Computed values

We ran r2SCAN+rVV10//rev-vdW-DF2 on CH3OH adsorbed on Si-terminated MnP-type RhSi(011) (axes b < a < c) (remark: the same calculation in rev-vdW-DF2 missed its lab check) and found that its adsorption energy (negative if bound) is -1.04 eV and its formation energy (against CH4(g), H2O(g) and H2(g)) is 0.24 eV. When the homogeneous gas reaction MoOCl3 + CH3 → MoOCl2 + CH3Cl (abstraction route) is calculated with ωB97M-V//ωB97X-D3(BJ) (remark: this method missed its lab check on transition metals' reaction enthalpies), the reaction enthalpy at 298 K is -42.3 kJ/mol, the Gibbs energy of reaction at 100 °C and 1 bar is -42.7 kJ/mol, the Gibbs energy of reaction at 200 °C and 1 bar is -42.7 kJ/mol, the Gibbs energy of reaction at 300 °C and 1 bar is -42.4 kJ/mol and the Gibbs energy of reaction at 400 °C and 1 bar is -41.9 kJ/mol.